First-principles data

r2SCAN predicts that HoPdSn [P-62m] has a hyperbolic window width of 0.00 eV and a mean imaginary dielectric constant ε₂ due to interband transitions at wavelengths of 800 to 2500 nm of 23.

r²SCAN+rVV10 predicts that CaYSb [I4/mmm] has a modulus of rigidity (G) of 37.7 GPa, a Young's modulus E of 91.4 GPa, a Poisson's coefficient ν of 0.21, a density ρ of 4.85 g/cm³, a bulk modulus (K) of 52.1 GPa and a universal anisotropy of 0.40.